First-principles data

formula; case; theory; remark; q_B(reacting O, TS) from Bader charge analysis [e]; q_B(reacting H, TS) from Bader charge analysis [e]; q_B(reacting Ru, TS) from Bader charge analysis [e]; q_B(reacting C, TS) from Bader charge analysis [e]
amorphous SiO2 with 4.1 OH per 100 Å² of surface; "reaction O-H* + RuCpEt(CO)2 → O-RuEt(CO)2* + CpH (RuCpEt(CO)2 = dicarbonyl(cyclopentadienyl)(ethyl)ruthenium) at a full inhibitor layer of acetic acid (bound by AcOH + OH* → C2H3O2* + H2O; 3.4 per nm²), less one molecule per cell,, 1.45 nm² cell"; r²SCAN+rVV10; "one patch of a glass that a learned potential made; the slab has a lower form"; -1.46; 0.48; 1.05; -0.21